DFT results

According to r2SCAN, from the Fermi surface, rhombohedral HfTaC₂ (R3̄m, No. 166) has a ⟨ħω_p⟩ of 5.11 eV.
According to r2SCAN+rVV10, from the Fermi surface, tetragonal CoIn₄ (P4/mmm, No. 123) has a ⟨ħω_p⟩ of 5.04 eV.
According to r2SCAN, from the Fermi surface, CaNiIn2 (Cmcm) has a ⟨ħω_p⟩ of 4.57 eV.
At the r2SCAN, from the Fermi surface level, orthorhombic Zr₂Ga₃ (Fdd2, No. 43) shows a ⟨ħω_p⟩ of 3.31 eV.
According to r2SCAN+rVV10, from the Fermi surface, cubic Ni₃GeH (Pm3̄m, No. 221) has a ⟨ħω_p⟩ of 4.70 eV.
According to r2SCAN+rVV10, from the Fermi surface, WC-type HfS (P6̄m2, No. 187) has a ⟨ħω_p⟩ of 1.01 eV.
According to r2SCAN, from the Fermi surface, L12 YIn₃ has a ⟨ħω_p⟩ of 6.51 eV.
At the r2SCAN, from the Fermi surface level, tetragonal TiNb₄Mo₃ (P4/mmm, No. 123) shows a ⟨ħω_p⟩ of 6.22 eV.
According to r2SCAN, from the Fermi surface, Cu5Au4Al (P-1) has a ⟨ħω_p⟩ of 7.32 eV.
According to r2SCAN, from the Fermi surface, monoclinic Mg₂PtSi₂ (C2/m, No. 12) has a ⟨ħω_p⟩ of 4.49 eV.
According to r2SCAN, from the Fermi surface, hexagonal Ti₄CdC₃ (P6₃/mmc, No. 194) has a ⟨ħω_p⟩ of 3.22 eV.
According to r2SCAN+rVV10, from the Fermi surface, monoclinic TaS3 (P21/m) has a ⟨ħω_p⟩ of 2.08 eV.
At the PBEsol, from the Fermi surface level, orthorhombic AcPt₂In₄ (Pnma, No. 62) shows a ⟨ħω_p⟩ of 3.95 eV.
At the r2SCAN+rVV10, from the Fermi surface level, MgTc (Pm-3m) shows a ⟨ħω_p⟩ of 6.34 eV.
According to r2SCAN, from the Fermi surface, tetragonal Zr₂Zn₂Al (I4/mmm, No. 139) has a ⟨ħω_p⟩ of 4.25 eV.
According to r2SCAN, from the Fermi surface, Ta5N6 (P63/mcm) has a ⟨ħω_p⟩ of 3.07 eV.